Simulation summary

With LDA, we obtain for polar Pca2₁ Hf0.5Zr0.5O2 with cation-site fractions of 6.25% Y and 6.25% Ta ((001)-oriented film at 0% biaxial strain, single Hf14Zr14Y2Ta2O64 special quasirandom structure, lowest unconstrained polarization-switching path found for 32 formula units) (remark: not checked against measurements) a barrier height for polarization switching of 35.9 meV per formula unit. Calculations on Zn-Si co-doped wurtzite AlN with 16.7% Zn and 16.7% Si on the cation sites ((0001)-oriented film at -1% epitaxial strain, biaxial, one Al32Zn8Si8N48 special quasirandom structure, uniform switching through the hexagonal layered (h-BN-type) phase) with r2SCAN+rVV10 (remark: not checked against measurements) yield a barrier height for polarization switching of 573.3 meV per formula unit, a relative energy of the reversed state (initial state = 0, dopants not redistributed) of 0.1 meV per formula unit and a spontaneous polarization P_s (half the switched charge along c) of 142.7 μC cm⁻². With r2SCAN+rVV10, we obtain for Be-Ti co-doped wurtzite AlN with 8.33% Be and 8.33% Ti on the cation sites (cell relaxed to zero stress, single Al40Be4Ti4N48 SQS, all units switched together via the layered hexagonal phase) (remark: not checked against measurements) a barrier height for polarization switching of 159.7 meV per formula unit, a relative energy of the reversed state (initial state = 0, dopants not redistributed) of -2.2 meV per formula unit and a spontaneous polarization P_s (half the switched charge along c) of 131.6 μC cm⁻². Calculations on Ca-Si co-doped wurtzite AlN with 16.7% Ca and 16.7% Si on the cation sites ((0001)-oriented film at -1% epitaxial strain, biaxial, one Al32Ca8Si8N48 special quasirandom structure, uniform switching through the hexagonal layered (h-BN-type) phase) with PBEsol (remark: not checked against measurements) yield a barrier height for polarization switching of 497.3 meV per formula unit, a relative energy of the reversed state (initial state = 0, dopants not redistributed) of -8.7 meV per formula unit and a spontaneous polarization P_s (half the switched charge along c) of 131.3 μC cm⁻². Calculations on polar Pca2₁ ZrO2 with cation-site fractions of 6.25% Mg and 12.5% Nb (fully relaxed, one Zr26Nb4Mg2O64 SQS, uniform shift-across (SA) switching path through Pbcm, O passing through the cation planes) with HSE06 on r2SCAN+rVV10 geometries (remark: not checked against measurements) yield a barrier height for polarization switching of 159.2 meV per formula unit. With HSE06 on r2SCAN+rVV10 geometries, we obtain for lanthanum-doped Hf0.75Zr0.25O2 in the polar Pca2_1 phase, La on 12.5% of cation sites with compensating V_O on 3.12% of O sites (fully relaxed, one Hf21Zr7La4O62 SQS, uniform shift-across (SA) switching path through Pbcm, O passing through the cation planes) (remark: not checked against measurements; includes an atom's hop to another site) a barrier height for polarization switching of 180.6 meV per formula unit. With HSE06 on r2SCAN+rVV10 geometries, we obtain for Zn-Hf co-doped wurtzite Al0.75Sc0.25N with 2.08% Zn and 2.08% Hf on the cation sites (σ = 0, Al34Sc12HfZnN48 SQS (one configuration), lowest path found for P reversal of 48 f.u., no constraint on the path) (remark: not checked against measurements) a barrier height for polarization switching of 66.7 meV per formula unit. Calculations on ZrO2:(Al,Cl) in the polar Pca2₁ phase, 3.12% cation-site Al and 1.56% anion-site Cl (σ = 0, Zr31AlO63Cl SQS (one configuration), lowest path found for P reversal of 32 f.u., no constraint on the path) with LDA (remark: not checked against measurements) yield a barrier height for polarization switching of 32.5 meV per formula unit. Calculations on vacancy-compensated 12.5 cation% La-doped HfO2 in the polar Pca21 structure (3.12% of O sites vacant, dopants grouped on neighbouring cation sites) (zero stress, Hf28La4O62 supercell, homogeneous switching via Pbcm with O atoms crossing the cation planes) with LDA (remark: not checked against measurements; the polar phase is strongly distorted) yield a barrier height for polarization switching of 223.4 meV per formula unit, a relative energy of the reversed state (initial state = 0, dopants not redistributed) of -0.1 meV per formula unit and a spontaneous polarization P_s (half the switched charge along c) of 82.7 μC cm⁻². With HSE06 on r2SCAN+rVV10 geometries, we obtain for polar Pca2₁ Hf0.5Zr0.5O2 with cation-site fractions of 6.25% Mg and 12.5% Nb (cell relaxed to zero stress, single Hf13Zr13Nb4Mg2O64 SQS, all units switched together via the tetragonal structure) (remark: not checked against measurements; the tetragonal structure is distorted) a barrier height for polarization switching of 42.2 meV per formula unit. With r²SCAN, we obtain for wurtzite AlN with Be on 4.17% of the cation sites and Ge on 4.17% of the cation sites (stress-free, one quasi-random Al44Be2Ge2N48 cell, uniform polarization reversal through the layered hexagonal structure) (remark: not checked against measurements) a barrier height for polarization switching of 256.4 meV per formula unit, a relative energy of the reversed state (initial state = 0, dopants not redistributed) of 0.5 meV per formula unit and a spontaneous polarization P_s (half the switched charge along c) of 136.0 μC cm⁻². With HSE06 on r2SCAN+rVV10 geometries, we obtain for Zn-Ti co-doped wurtzite GaN with 16.7% Zn and 16.7% Ti on the cation sites ((0001)-oriented film at 0% epitaxial strain, biaxial, one Ga32Zn8Ti8N48 special quasirandom structure, uniform switching through the hexagonal layered (h-BN-type) phase) (remark: not checked against measurements) a barrier height for polarization switching of 418.6 meV per formula unit. Calculations on Zn-Hf co-doped wurtzite AlN with 16.7% Zn and 16.7% Hf on the cation sites ((0001)-oriented film at -2% biaxial strain, single Al32Zn8Hf8N48 special quasirandom structure, lowest unconstrained polarization-switching path found for 48 formula units) with PBEsol (remark: not checked against measurements) yield a barrier height for polarization switching of 71.2 meV per formula unit. With PBEsol, we obtain for (C, O)-codoped wurtzite AlN (2.08% and 2.08% of anion sites, respectively) (no applied stress, Al48CN46O supercell, polarization reversed uniformly by way of the layered hexagonal phase) (remark: not checked against measurements) a barrier height for polarization switching of 182.4 meV per formula unit, a relative energy of the reversed state (initial state = 0, dopants not redistributed) of 0.0 meV per formula unit and a spontaneous polarization P_s (half the switched charge along c) of 128.6 μC cm⁻². Calculations on polar Pca2₁ HfO2 with cation-site fractions of 3.12% Ca and 6.25% Nb (fully relaxed, one Hf29Nb2CaO64 SQS, uniform shift-across (SA) switching path through Pbcm, O passing through the cation planes) with LDA (remark: not checked against measurements) yield a barrier height for polarization switching of 156.9 meV per formula unit, a relative energy of the reversed state (initial state = 0, dopants not redistributed) of -0.4 meV per formula unit and a spontaneous polarization P_s (half the switched charge along c) of 67.0 μC cm⁻². With HSE06 on r2SCAN+rVV10 geometries, we obtain for polar Pca2₁ ZrO2 with cation-site fractions of 6.25% Al and 6.25% Ta (uniform switching through the tetragonal structure, (001) film, ε_biax = 0%, one quasirandom Zr28Al2Ta2O64 cell) (remark: not checked against measurements) a barrier height for polarization switching of 24.5 meV per formula unit. With r²SCAN, we obtain for wurtzite-type ZnO with beryllium substituted on 8.33% of the cation sites ((0001)-oriented film at 0% epitaxial strain, biaxial, one Zn44Be4O48 special quasirandom structure, uniform switching through the hexagonal layered (h-BN-type) phase) (remark: not checked against measurements) a barrier height for polarization switching of 239.6 meV per formula unit, a relative energy of the reversed state (initial state = 0, dopants not redistributed) of 0.0 meV per formula unit and a spontaneous polarization P_s (half the switched charge along c) of 87.3 μC cm⁻². With r²SCAN, we obtain for polar orthorhombic (Pca21) HfO2 with Al on 3.12% of the cation sites and V on 3.12% of the cation sites (stress-free, one quasi-random Hf30AlVO64 cell, lowest unconstrained path found for polarization reversal in 32 formula units) (remark: not checked against measurements) a barrier height for polarization switching of 38.1 meV per formula unit. With PBEsol, we obtain for scandium-doped HfO2 in the polar Pca2_1 phase, Sc on 6.25% of cation sites with compensating V_O on 1.56% of O sites ((001)-oriented film at 0% biaxial strain, single Hf30Sc2O63 special quasirandom structure, lowest unconstrained polarization-switching path found for 32 formula units) (remark: not checked against measurements; the path passes a structure below both polar states) a barrier height for polarization switching of 30.2 meV per formula unit. Calculations on Sr-Hf co-doped wurtzite GaN with 12.5% Sr and 12.5% Hf on the cation sites (cell relaxed to zero stress, single Ga36Sr6Hf6N48 SQS, all units switched together via the layered hexagonal phase) with HSE06 on r2SCAN+rVV10 geometries (remark: not checked against measurements) yield a barrier height for polarization switching of 332.1 meV per formula unit. With r2SCAN+rVV10, we obtain for o-ZrO2 (Pca2₁, polar) with 1.56% of O sites vacant and uncompensated ((001) film strained -2% biaxially, Zr32O63 model cell, polarization reversed uniformly by way of the tetragonal structure) (remark: not checked against measurements) a barrier height for polarization switching of 43.6 meV per formula unit, a relative energy of the reversed state (initial state = 0, dopants not redistributed) of 0.1 meV per formula unit and a spontaneous polarization P_s (half the switched charge along c) of 61.2 μC cm⁻². With r²SCAN, we obtain for polar Pca2₁ HfO2 with cation-site fractions of 3.12% Ba and 6.25% Ta (σ = 0, Hf29Ta2BaO64 SQS (one configuration), lowest path found for P reversal of 32 f.u., no constraint on the path) (remark: not checked against measurements) a barrier height for polarization switching of 51.6 meV per formula unit. Calculations on polar Pca2₁ ZrO2 with cation-site fractions of 6.25% Sr and 6.25% W (zero stress, single Zr28Sr2W2O64 SQS cell, homogeneous polarization switching with polar and spacer layers interchanged) with r2SCAN+rVV10 (remark: not checked against measurements) yield a barrier height for polarization switching of 19.6 meV per formula unit, a relative energy of the reversed state (initial state = 0, dopants not redistributed) of -6.4 meV per formula unit and a spontaneous polarization P_s (half the switched charge along c) of 52.0 μC cm⁻². Calculations on wurtzite AlN with Sr on 25% of the cation sites and Sn on 25% of the cation sites (stress-free, one quasi-random Al24Sr12Sn12N48 cell, lowest unconstrained path found for polarization reversal in 48 formula units) with LDA (remark: not checked against measurements) yield a barrier height for polarization switching of 43.1 meV per formula unit. With HSE06 on r2SCAN+rVV10 geometries, we obtain for calcium-doped Hf0.75Zr0.25O2 in the polar Pca2_1 phase, Ca on 6.25% of cation sites with compensating V_O on 3.12% of O sites (zero stress, single Hf23Zr7Ca2O62 SQS cell, homogeneous polarization switching with polar and spacer layers interchanged) (remark: not checked against measurements) a barrier height for polarization switching of 59.4 meV per formula unit. With PBEsol, we obtain for polar orthorhombic (Pca21) Hf0.75Zr0.25O2 with Y on 12.5% of the cation sites and compensating vacancies on 3.12% of the O sites (stress-free, one quasi-random Hf21Zr7Y4O62 cell, uniform polarization reversal with oxygen crossing the cation planes, through Pbcm) (remark: not checked against measurements) a barrier height for polarization switching of 170.4 meV per formula unit, a relative energy of the reversed state (initial state = 0, dopants not redistributed) of 18.9 meV per formula unit and a spontaneous polarization P_s (half the switched charge along c) of 70.2 μC cm⁻². With HSE06 on r2SCAN+rVV10 geometries, we obtain for tin-doped Hf0.5Zr0.5O2 in the polar Pca2_1 phase, Sn on 6.25% of cation sites (-2% biaxially strained (001) film, disorder represented by a single Hf15Zr15Sn2O64 SQS, concerted polarization flip via Pbcm as the oxygens pass between cations from one side of their plane to the other) (remark: not checked against measurements) a barrier height for polarization switching of 166.2 meV per formula unit. Calculations on polar Pca2₁ ZrO2 with cation-site fractions of 6.25% Sc and 6.25% V (fully relaxed, one Zr28Sc2V2O64 SQS, uniform shift-across (SA) switching path through Pbcm, O passing through the cation planes) with r2SCAN+rVV10 (remark: not checked against measurements) yield a barrier height for polarization switching of 107.3 meV per formula unit, a relative energy of the reversed state (initial state = 0, dopants not redistributed) of 3.2 meV per formula unit and a spontaneous polarization P_s (half the switched charge along c) of 79.3 μC cm⁻². With r2SCAN+rVV10, we obtain for polar orthorhombic (Pca21) HfO2 with Be on 3.12% of the cation sites and compensating vacancies on 1.56% of the O sites ((111) film at 0% biaxial strain, one quasi-random Hf31BeO63 cell, uniform polarization reversal through the tetragonal structure) (remark: not checked against measurements; the tetragonal structure is distorted) a barrier height for polarization switching of 59.2 meV per formula unit, a relative energy of the reversed state (initial state = 0, dopants not redistributed) of 6.2 meV per formula unit, a spontaneous polarization P_s (half the switched charge along c) of 50.3 μC cm⁻² and a spontaneous polarization along the film normal of 29.4 μC cm⁻². Calculations on wurtzite AlN with silicon substituted on 6.25% of cation sites and a compensating cation-vacancy concentration of 2.08% of cation sites ((0001)-oriented film at +3% epitaxial strain, biaxial, one Al44Si3N48 special quasirandom structure, uniform switching through the hexagonal layered (h-BN-type) phase) with HSE06 on r2SCAN+rVV10 geometries (remark: not checked against measurements) yield a barrier height for polarization switching of 205.9 meV per formula unit. Calculations on polar Pca2₁ ZrO2 with anion-site N at 3.12% and charge-compensating O vacancies at 1.56% of the O sites (Zr32O61N2 supercell of a (111) film at 0% biaxial strain, uniform switching path through Pbcm with oxygen crossing the cation planes) with HSE06 on r2SCAN+rVV10 geometries (remark: not checked against measurements) yield a barrier height for polarization switching of 176.3 meV per formula unit. With LDA, we obtain for lutetium-doped Hf0.5Zr0.5O2 in the polar Pca2_1 phase, Lu on 6.25% of cation sites with compensating V_O on 1.56% of O sites (+2% biaxially strained (111) film, disorder represented by a single Hf15Zr15Lu2O63 SQS, concerted polarization flip via Pbcm as the oxygens pass between cations from one side of their plane to the other) (remark: not checked against measurements) a barrier height for polarization switching of 165.3 meV per formula unit, a relative energy of the reversed state (initial state = 0, dopants not redistributed) of -4.2 meV per formula unit and a spontaneous polarization P_s (half the switched charge along c) of 69.2 μC cm⁻².